DFT results

Within r2SCAN meta-GGA, monoclinic Mg8RhAu2 (space group C2/m) is found to have a C44 of 38.4 GPa, a C55 of 15.6 GPa, a C66 of 30.3 GPa, a C15 of -5.9 GPa, a C25 of -0.2 GPa and a C35 of 6.0 GPa.

Within r²SCAN+rVV10, monoclinic Y3In2Te6 (space group C2/m) is found to have a DOS at the Fermi level (SOC included) of 0.37 per eV per atom.

rock-salt YSb (space group Fm-3m) was studied in r²SCAN+rVV10, where its mean atoms-in-molecules (AIM) basin volume for Y equals 16.8 Å^3 and its mean atoms-in-molecules (AIM) basin volume for Sb equals 42.3 Å^3.

DyCo4B4 (space group P42/nmc) was studied in r2SCAN meta-GGA (remark: 4f moments left out), where its logarithmic derivative of the magnetic moment with respect to volume equals 2.50 and its modulus of hydrostatic compression equals 236 GPa.